Computed values

When the ligand transfer F* + TiBr4 → Br* + TiFBr3, which hands Br to a top Si atom (originally bonded to 3 O and 1 F) on (101) surface of α-cristobalite SiO2 with 4.9 F/nm² (1.63 nm² cell) is calculated with RPBE//r2SCAN+rVV10 (remark: r2SCAN+rVV10 missed its lab check on barriers), the Ea from the adsorbed state is 1.65 eV, the transition-state energy relative to the separated reactants is 1.89 eV, the reverse activation energy from the adsorbed products is 1.26 eV and the overall barrier including desorption (largest rise from any state to a later one) is 1.89 eV.